First-principles data

BaGa4 [I4/mmm], r2SCAN structure; LAK; a-axis ρ₀λ figure of merit in the constant-mean-free-path approximation: 17.8 ×10⁻¹⁶ Ω m²; resistivity–mean free path product for transport along c, constant-λ approximation: 33.5 ×10⁻¹⁶ Ω m²; ρ0λ from the directionally averaged conductivity in the constant-mean-free-path approximation: 21.1 ×10⁻¹⁶ Ω m²
Chevrel phase CdMo6Se8, r²SCAN geometry; r2SCAN with spin–orbit coupling; a-axis ρ₀λ figure of merit in the constant-mean-free-path approximation: 54.3 ×10⁻¹⁶ Ω m²; resistivity–mean free path product for transport along c, constant-λ approximation: 45.9 ×10⁻¹⁶ Ω m²; ρ0λ from the directionally averaged conductivity in the constant-mean-free-path approximation: 51.2 ×10⁻¹⁶ Ω m²
MgAg2In [Fm-3m], r2SCAN structure; LAK (remark: the lattice has imaginary phonons at 295 K in one or more functionals); ρ₀ × λ, isotropic constant electron mean free path: 12.3 ×10⁻¹⁶ Ω m²
MoNiP8 [P-31c], r2SCAN structure; HSE06 hybrid DFT (remark: its Fermi surface is small, so slight doping could change this greatly; this method found a gap on its coarse mesh, which may be false); a-axis ρ₀λ figure of merit in the constant-mean-free-path approximation: 340 ×10⁻¹⁶ Ω m²; resistivity–mean free path product for transport along c, constant-λ approximation: 123 ×10⁻¹⁶ Ω m²; ρ0λ from the directionally averaged conductivity in the constant-mean-free-path approximation: 214 ×10⁻¹⁶ Ω m²
YPtIn intermetallic [P-62m], r²SCAN geometry; DFT (PBEsol); a-axis ρ₀λ figure of merit in the constant-mean-free-path approximation: 21.7 ×10⁻¹⁶ Ω m²; resistivity–mean free path product for transport along c, constant-λ approximation: 9.53 ×10⁻¹⁶ Ω m²; ρ0λ from the directionally averaged conductivity in the constant-mean-free-path approximation: 15.2 ×10⁻¹⁶ Ω m²
Heusler MgNi2In [Fm-3m]; DFT (PBEsol) (remark: not checked against measurements); ρ₀ × λ, isotropic constant electron mean free path: 7.48 ×10⁻¹⁶ Ω m²
CaGa4 intermetallic [I4/mmm], r²SCAN geometry; r2SCAN with spin–orbit coupling; a-axis ρ₀λ figure of merit in the constant-mean-free-path approximation: 16.7 ×10⁻¹⁶ Ω m²; resistivity–mean free path product for transport along c, constant-λ approximation: 52.1 ×10⁻¹⁶ Ω m²; ρ0λ from the directionally averaged conductivity in the constant-mean-free-path approximation: 21.5 ×10⁻¹⁶ Ω m²
CsCl-type LiHg, r²SCAN geometry; LAK; ρ₀ × λ, isotropic constant electron mean free path: 9.17 ×10⁻¹⁶ Ω m²
Y2B3C2 [Cmmm], r²SCAN meta-GGA geometry, axes labelled b, c, a from longest to shortest; r2SCAN meta-GGA; a-axis ρ₀λ figure of merit in the constant-mean-free-path approximation: 15.5 ×10⁻¹⁶ Ω m²; resistivity–mean free path product for transport along b, constant-λ approximation: 10.2 ×10⁻¹⁶ Ω m²; resistivity–mean free path product for transport along c, constant-λ approximation: 17.5 ×10⁻¹⁶ Ω m²; ρ0λ from the directionally averaged conductivity in the constant-mean-free-path approximation: 13.7 ×10⁻¹⁶ Ω m²
Ba4Bi3 [I-43d], r2SCAN structure; DFT (PBEsol) (remark: without dispersion, so weakly bound layers or chains may lie too far apart); ρ₀ × λ, isotropic constant electron mean free path: 45.2 ×10⁻¹⁶ Ω m²
CaNiGe2 [Cmcm], r2SCAN structure, axes c < a < b; DFT (PBEsol); a-axis ρ₀λ figure of merit in the constant-mean-free-path approximation: 13.0 ×10⁻¹⁶ Ω m²; resistivity–mean free path product for transport along b, constant-λ approximation: 19.0 ×10⁻¹⁶ Ω m²; resistivity–mean free path product for transport along c, constant-λ approximation: 10.1 ×10⁻¹⁶ Ω m²; ρ0λ from the directionally averaged conductivity in the constant-mean-free-path approximation: 13.1 ×10⁻¹⁶ Ω m²
In2Bi intermetallic [P63/mmc], r²SCAN geometry; LAK (remark: without dispersion, so weakly bound layers or chains may lie too far apart); a-axis ρ₀λ figure of merit in the constant-mean-free-path approximation: 14.2 ×10⁻¹⁶ Ω m²; resistivity–mean free path product for transport along c, constant-λ approximation: 13.4 ×10⁻¹⁶ Ω m²; ρ0λ from the directionally averaged conductivity in the constant-mean-free-path approximation: 14.0 ×10⁻¹⁶ Ω m²
Pt3Ga [I4/mcm], r2SCAN structure; r2SCAN with spin–orbit coupling (remark: the lattice has imaginary phonons at 295 K in one or more functionals); a-axis ρ₀λ figure of merit in the constant-mean-free-path approximation: 12.8 ×10⁻¹⁶ Ω m²; resistivity–mean free path product for transport along c, constant-λ approximation: 16.0 ×10⁻¹⁶ Ω m²; ρ0λ from the directionally averaged conductivity in the constant-mean-free-path approximation: 13.7 ×10⁻¹⁶ Ω m²
strontium silver silicide SrAg2Si2 [I4/mmm]; LAK (remark: not checked against measurements); a-axis ρ₀λ figure of merit in the constant-mean-free-path approximation: 17.5 ×10⁻¹⁶ Ω m²; resistivity–mean free path product for transport along c, constant-λ approximation: 12.6 ×10⁻¹⁶ Ω m²; directionally averaged resistivity–mean free path product, constant-λ approximation: 15.5 ×10⁻¹⁶ Ω m²
silver cadmium antimonide AgCdSb [F-43m], r²SCAN geometry; HSE06 hybrid DFT (remark: without dispersion, so weakly bound layers or chains may lie too far apart); ρ₀ × λ, isotropic constant electron mean free path: 19.2 ×10⁻¹⁶ Ω m²
Y5Pt3 intermetallic [P63/mcm], r²SCAN geometry; LAK; a-axis ρ₀λ figure of merit in the constant-mean-free-path approximation: 30.0 ×10⁻¹⁶ Ω m²; resistivity–mean free path product for transport along c, constant-λ approximation: 12.4 ×10⁻¹⁶ Ω m²; ρ0λ from the directionally averaged conductivity in the constant-mean-free-path approximation: 20.4 ×10⁻¹⁶ Ω m²